Calculated properties

According to DFT (PBE), intermetallic CuBe2 [Fd-3m] has a shear modulus of elasticity of 128 GPa and a Young's modulus E of 293 GPa.
According to r2SCAN+U, the strontium nickel molybdenum oxide Sr2NiMoO6 [I4/m] has a μ_0M of 0.00 T and a ferromagnetic stabilization energy relative to the lowest competing magnetic order of -3 meV per magnetic atom.
At the DFT (r2SCAN) level, SmMgIn [P-62m] shows an E_f of -0.54 eV/atom.
According to r2SCAN+U, MnReF6 [I4/m] has an average volume per atom of 15.8 Å³/atom.
According to DFT (r2SCAN), Rb2NaZrF6 [I4/mmm] has a crystal density of 3.98 g/cm³, a formation energy with respect to competing phases of 70 meV per atom and a cohesion energy of 4.65 eV/atom.
According to DFT (r2SCAN), intermetallic Ce2MgNi2 [P4/mbm] has an average volume per atom of 20.4 Å³/atom.
At the DFT (r2SCAN) level, Ta3BeB8 [Fmm2] shows a crystal density of 9.92 g/cm³, a formation energy with respect to competing phases of 108 meV per atom, a cohesion energy of 6.94 eV/atom and a total DOS at the Fermi energy of 0.19 per eV per atom.
According to r2SCAN+rVV10, the lanthanum ruthenium iodide La8Ru4I3 [R-3m] has a crystal density of 6.37 g/cm³, a formation energy with respect to competing phases of 55 meV per atom, a cohesion energy of 5.03 eV/atom and a total DOS at the Fermi energy of 0.50 per eV per atom.
According to DFT (PBE), intermetallic Cs3Pt3In [C2/m] has an E_f of -0.02 eV/atom.
At the rev-vdW-DF2 level, the tin oxide SnO [R3c] shows a theoretical band gap E_g of 1.36 eV. As measured, SnO (P4/nmm) has a band gap of 0.7 eV (indirect, approximate).
At the hybrid DFT (HSE06) level, the cesium potassium tantalum sulfide Cs2KTaS4 [P213] shows an average volume per atom of 35.7 Å³/atom.
At the DFT (r2SCAN) level, O5 Os1 Si1 Sr1 [C2/c] shows an E_f of -2.39 eV/atom.
At the DFT (r2SCAN) level, the gadolinium osmium beryllium boride GdOs3BeB [P63/mmc] shows an average volume per atom of 13.9 Å³/atom.
According to r2SCAN+U, the lithium nickel aluminum oxide Li2NiAlO4 [P2/m] has an average volume per atom of 8.2 Å³/atom.
At the DFT (r2SCAN) level, Cr1 K1 O8 Se2 [C2/m] shows a highest magnetic moment on any atom of 2.39 μ_B, a μ_0M of 0.00 T and a ferromagnetic stabilization energy relative to the lowest competing magnetic order of -6 meV per magnetic atom.
According to DFT (PBEsol), the lithium zinc oxide Li2Zn3O4 [P-4m2] has a crystal density of 4.80 g/cm³.